First-principles data

formula  case  functional  remark  result
C2H3O2⁻ binding to [Ga(H2O)6]³⁺ in water (giving [Ga(C2H3O2)(H2O)5]²⁺ + H2O)  ligand, in any protonation state: acetate  ωB97M-V/SMD//B3LYP-D4 with no outer waters  this method missed its lab check; the method's mean absolute error on like measurements is 8.1 log units  binding constant expressed as log10 K at 25 °C 14.3; standard Gibbs free energy change for the reaction at 25 °C -81.8 kJ/mol
conversion of aqueous [Zn(H2O)6]²⁺ to [Zn(HS)(H2O)4]⁺ with uptake of one HS⁻ and loss of 2 H2O  ligand, in any protonation state: sulfide  ωB97M-V/SMD//B3LYP-D4 with 12 explicit outer waters  this method missed its lab check; the method's mean absolute error on like measurements is 1.8 log units  binding constant expressed as log10 K at 25 °C 5.9; standard Gibbs free energy change for the reaction at 25 °C -33.4 kJ/mol
the aqueous equilibrium [Bi(H2O)8]³⁺ + C3H4N2 ⇌ [Bi(C3H4N2)(H2O)7]³⁺ + H2O  ligand, in any protonation state: pyrazole  ωB97M-V/SMD//B3LYP-D4 with no outer waters  this method missed its lab check; the method's mean absolute error on like measurements is 8.1 log units  binding constant expressed as log10 K at 25 °C 0.8; standard Gibbs free energy change for the reaction at 25 °C -4.8 kJ/mol
formation of [La(NO3)(H2O)7]²⁺ and 2 H2O from [La(H2O)9]³⁺ and NO3⁻ in aqueous solution  ligand, in any protonation state: nitrate  PBE0-D3(BJ)/SMD//B3LYP-D4 with no outer waters  the same calculation in ωB97M-V/SMD missed its lab check; the method's mean absolute error on like measurements is 8.8 log units  binding constant expressed as log10 K at 25 °C 1.3
the aqueous equilibrium [Ru(H2O)6]²⁺ + C2H3N3 ⇌ [Ru(C2H3N3)(H2O)5]²⁺ + H2O  ligand, in any protonation state: 1,2,4-triazole  PBE0-D3(BJ)/SMD//B3LYP-D4 with 12 explicit outer waters  the same calculation in ωB97M-V/SMD missed its lab check; the method's mean absolute error on like measurements is 2.2 log units; a structure keeps a stray imaginary mode  binding constant expressed as log10 K at 25 °C 9.1
aqueous equilibrium [Ce(H2O)9]⁴⁺ + Cl⁻ ⇌ [CeCl(H2O)7]³⁺ + 2 H2O  -  PBE0-D3(BJ)/SMD//B3LYP-D4 with 12 explicit outer waters  the same calculation in ωB97M-V/SMD missed its lab check; the method's mean absolute error on like measurements is 2.2 log units  binding constant expressed as log10 K at 25 °C 2.7
the aqueous equilibrium [Hg(H2O)6]²⁺ + C3H2O4²⁻ ⇌ [Hg(C3H3O4)(OH)(H2O)2] + 3 H2O  ligand, in any protonation state: malonate  LC-ωPBE-D3(BJ)/SMD//B3LYP-D4 with no outer waters  the same calculation in ωB97M-V/SMD missed its lab check; the method's mean absolute error on like measurements is 8.8 log units  binding constant expressed as log10 K at 25 °C 18.3
the aqueous equilibrium [Ni(H2O)6]²⁺ + C2H2N3⁻ ⇌ [Ni(C2H2N3)(H2O)5]⁺ + H2O  ligand, in any protonation state: 1,2,3-triazole  PBE0-D3(BJ)/SMD//B3LYP-D4 with 12 explicit outer waters  the same calculation in ωB97M-V/SMD missed its lab check; the method's mean absolute error on like measurements is 2.2 log units  binding constant expressed as log10 K at 25 °C 6.9